SnCuZr6 (space group No. 200); GGA-PBEsol; volume: 20 Å³/atom
Mn6GaGe (space group P4/mmm), +1% biaxial strain in the (100) plane; HSEsol; density of states within about 0.2 eV of the Fermi level: 0.355 states/eV per atom; spin polarisation near the Fermi level: 18.17 %; largest spin moment on one atom: 4.447 μB
Al5GaPBi2Sb3 (space group No. 8); HSE; calculated smallest direct gap: 0.767 eV
W3MoS7Se, sheet; GGA-PBEsol (remark: doubtful); electron affinity: 3.8 eV
ZnHgSSe (space group No. 160); Stillinger-Weber (force field); lowest optical phonon at the zone centre (negative if imaginary): 74.97 cm⁻¹
BiOI, sheet, biaxial in-plane strain ε = +2.25%; rSCAN; electron affinity: 5.1 eV
Ag2InF5 (space group Cmcm), +0.5% biaxial strain in the (010) plane; HSE; calculated smallest direct gap: 3.095 eV
HfSrSb2O8 (space group No. 164); LDA (remark: doubtful: it includes the strain energy of another functional's geometry); formation energy: -2.2 eV/atom
NiZnGe6N6 (space group Fm-3m); vdW-DF2 (remark: doubtful: it includes the strain energy of another functional's geometry); formation energy: 1.1 eV/atom
HgKTe (space group No. 12); r²SCAN; volume: 36 Å³/atom
Zr4N3O (space group No. 65); SevenNet-l3i5 (machine-learned potential) (remark: without LO-TO splitting); highest zone-center phonon: 518 cm-1
CO2 (space group R-3c); rVV10; electron effective mass: 0.71 m_e
ZnCaO2 (space group No. 59); GGA-PBEsol; longest distance from Zn to its first shell of neighbours: 2.331 Å
H3GaNF3 (space group Aem2), +0.75% biaxial strain in the (010) plane; r²SCAN (remark: doubtful); hole mass (harmonic mean over directions): 4.354 m_e
Au2Mo3 (space group No. 139); GGA-PBEsol (remark: without LO-TO splitting); highest zone-center phonon: 259 cm-1
Ni3Bi (space group I4/mmm); GGA-PBEsol; elastic Debye temperature: 256.8 K